Computed values

Within r2SCAN+rVV10, boron-doped wurtzite Al0.75Sc0.25N (8.33% of cation sites) ((0001) film at -1% biaxial strain, one quasi-random Al32Sc12B4N48 cell) (remark: not checked against measurements) is found to have a static relative permittivity ε_r normal to c at constant strain of 9.70 and an ε_zz (static, z ∥ c) at constant strain of 11.69.